crystal; symmetry; system; method; remark; result
Au₅CuSn₆; No. 12; gallium substituting for gold (site 1 of 3), 1 out of 15; PBEsol; -; "cell parameter a 13.13 Å; unit-cell parameter b 4.328 Å; lattice constant c 9.230 Å; average bond length at the dopant site (8 nearest neighbors) 2.809 Å; volume change per atom 0.483 %"
CrFeO₃; No. 148; -; r2SCAN+rVV10; -; largest on-site spin moment 3.760 Bohr magnetons
YSc₂N₃; No. 12; oxygen substituting for nitrogen (site 3 of 4), 1 out of 12; PBE; -; "cell parameter a 17.04 Å; unit-cell parameter b 3.292 Å; lattice constant c 5.696 Å; average bond length at the dopant site (6 nearest neighbors) 2.381 Å; volume change per atom -0.356 %"
MgCdIn₄O₈; No. 216; -; PBEsol; doubtful: it includes the strain energy of another functional's geometry; formation energy referenced to the Fd3̄m phases of MgIn₂O₄ and CdIn₂O₄ 7.803 meV per atom
Na₂CdSnS₄ (001) surface; No. 121; 9.9 Å slab; PBE; doubtful: it includes the strain energy of another functional's geometry; γ_surf 0.70 J m⁻²
CaI₂ (001) surface; No. 58; 6.8 Å slab; HSE06@PBE; -; calculated direct gap E_g,dir 4.510 eV
tetragonal GeS2; I-42d; (110) surface, 9.8 Å film; PBE; -; ionization potential 6.62 eV
Zn2SSe; Pmc21; (010) surface, 13.7 Å film; LDA; -; γ_surf 0.55 J m⁻²